First-principles data

PET-OMat-S (machine-learned potential) predicts that 3C-carborundum (+2% [110] uniaxial strain, lateral dimensions fixed) has an energy difference ΔE with respect to the unstrained lattice of 5.896 meV/atom and a σ$_{uniaxial}$ (tensile > 0) of 8.974 GPa. DFT (LDA) gives Pt in Fm-3m a near-Fermi-level density of states (DOS, window half-width ≈ 0.4 eV) of 1.492 states/eV per atom. PET-OMAD-S (machine-learned potential) gives chalcopyrite AISe an E$_{form}$ of -0.4 eV per atom. Experiment gives AgInSe2 (I-42d) a formation enthalpy of -241.8 kJ/mol. DFT (LDA) predicts that SrZn$_5$ in P6/mmm, #191 has an E$_{form}$ of -0.2 eV per atom. DFT (PBEsol) predicts that B3 aluminum monophosphide has a volume per atom of 20 Å^3/atom. DFT (PBEsol) predicts that Ag$_2$CuAl in I$\bar{4}$m2, #119 has an elastic tensor component C$_{44}$ of 56.46 GPa, a ħω_p (directional average) of 7.920 eV, a basal-plane Drude plasma energy ħω_p of 8.411 eV, an intraband plasma energy for polarisation parallel to the c axis of 6.835 eV, a direction-averaged ρλ of 9.052 10⁻¹⁶ Ω m² and a ρ$_{0λ}$ within the basal plane of 8.174 10⁻¹⁶ Ω m². DFT (PBEsol) predicts that Ta$_2$WN$_3$ in P$\bar{6}$2m, #189 has an E$_{form}$ of -1.0 eV per atom. DFT (PBEsol) predicts that HfSnS$_4$ in I$\bar{4}$, #82 has a K$_0$ of 11 GPa. PBEsol on HSE06 bands+SOC gives B$_3$N$_2$P in I$\bar{4}$m2, #119 (under biaxial strain of -2% in the (100) plane) (remark: doubtful) an orientation-averaged mobility of holes at 300 K of 274.5 cm² V⁻¹ s⁻¹ and a μ$_h$ (300 K, perpendicular to the strained plane) of 12.54 cm² V⁻¹ s⁻¹. DFT (PBE) gives ScB$_3$N$_4$ in P$\bar{4}$3m, #215 a volume per atom of 8 Å^3/atom. LAK predicts that Al$_3$AsSb$_2$ in P3m1, #156 ([0001] axis strained uniaxially by -1.5%) has a directionally averaged hole effective mass (harmonic mean) of 0.222 m_0, an energy difference ΔE with respect to the unstrained lattice of 2.269 meV/atom and a σ$_{uniaxial}$ (tensile > 0) of -1.704 GPa. DFT (PBEsol) gives cubic antiperovskite K$_3$OI (remark: without LO-TO splitting) a highest Γ-point phonon frequency of 214 cm^-1.